Formula	Space group	Case	Functional	Result
SrCaMgP2	Cmc2_1	holes	HSE06 + spin-orbit coupling	largest ratio of power factor to scattering time at 300 K with a thermopower of at least 100 μV/K in magnitude 4.1 ×10¹⁰ W/(m K² s); largest ratio of power factor to scattering time at 600 K with a thermopower of at least 100 μV/K in magnitude 14 ×10¹⁰ W/(m K² s)
ZnV2S4	Ima2	-	DFT-r2SCAN	root-mean-square displacement of Zn along one axis at 298 K 0.089 angstrom; root-mean-square displacement of V along one axis at 298 K 0.077 angstrom; root-mean-square displacement of S along one axis at 298 K 0.079 angstrom